Calculated properties

(010) Ba1 Co1 N3 surface in C2/m, monoclinic, Ba1 Co1 N3 termination above Ba1 Co1 N3, from the bulk band edges by r2SCAN -> electron affinity (EA) 2.25 eV
3C-SiC, V_C-V_C complex by HSE06 -> (0/+1) level relative to the valence band maximum 1.81 eV, (0/+1) level's depth below the conduction band minimum 0.42 eV